{"formula": "WMoGeSi", "sg": "P3m1", "xc": "r2SCAN meta-GGA", "electronic density of states near the Fermi level (within about 0.2 eV) [states/eV per atom]": 0.333, "Fermi-surface average of v_F [10⁵ m/s]": 4.324, "direction-averaged ω_p [eV]": 3.568, "ω_p (basal plane) [eV]": 3.163, "Drude plasma frequency for light polarized along c [eV]": 4.265, "direction-averaged ρλ [10⁻¹⁶ Ω m²]": 18.78}